At the r²SCAN level, CsKH4 (space group P1) shows a m*_h (23° off [101]) of 1.2 mₑ, a m*_h (15° off [10−1]) of 1.9 mₑ and a hole effective mass at 11° from the normal to the ac plane of 11 mₑ.

According to r²SCAN, Ca3(PO4)2 (space group R-3m) has an effective mass of holes in the a–b plane of 4.2 mₑ and a c-axis hole mass m_h,c of 2.5 mₑ.

At the r2SCAN+rVV10 level, Tl2CeYS4 (space group P2/m) shows an effective mass of holes in the b direction of 19 mₑ.

According to r2SCAN+U, Na2VCl4 (space group Cmmm) has a c-axis hole mass m_h,c of 21 mₑ, an effective mass of holes in the b direction of 24 mₑ and a hole effective mass along a of 37 mₑ.

According to r2SCAN+rVV10, C15H9F5N2O (space group P-1) has a hole eff. mass (24° from bc-plane normal) of 4.4 mₑ, a m*_h (14° off [10−1]) of 15 mₑ and a hole effective mass at 14° from the normal to the ac plane of 38 mₑ.

At the r2SCAN+rVV10 level, Li4Y3NpTe8 (space group R-3m) shows an effective mass of holes in the a–b plane of 0.41 mₑ and a c-axis hole mass m_h,c of 8.3 mₑ.

At the r2SCAN+rVV10 level, Cs4AuI2Br (space group P2/m) shows an effective mass of holes in the b direction of 3.0 mₑ, a m*_h (4° off [10−1]) of 3.6 mₑ and a m*_h (4° off [101]) of 6.9 mₑ.

According to r2SCAN+rVV10, C7H9AuN4S2 (space group P-1) has a hole effective mass along a of 0.27 mₑ and an effective hole mass along a direction 2 degrees from the crystallographic b axis of 2.3 mₑ.